Simulation summary

Sn2WMoS8 (Pmm2), Sb substituting for Sn (site 1 of 2), 1 in 4 / PET-OMat-S (machine-learned potential) (remark: doubtful: it includes the strain energy of another functional's geometry) / substitutional energy 0.3 eV
TaCo₂Cu (P3m1) / PBE / calculated bandgap energy 0.0 eV
Sb4SeTe5 (C2/m), (010) surface, 6.3 Å film / HSE06 (remark: doubtful: the step to a band edge, which was taken from another method's bands, may not hold here) / calculated direct band gap 0.186 eV
Mg₅ZnO₆(010) slab (Cmmm), 19.0 Å thin film / LDA / ionization potential (IP) 4.7 eV
LiAg₂Br₃(100) slab (Cmmm), 8.4 Å thin film / PBEsol / conduction band minimum below the vacuum level 4.2 eV
Al4SbAs3 (P-43m) / PBE / electron effective mass m* 0.13 m_e
rhodium silicide(010) slab (P2₁/c), 6.9 Å thin film / PBE / surface energy per unit area 1.7 J/m^2
Ga2AlP2As (P3m1) / HSE06@PBE / calculated bandgap energy 2.0 eV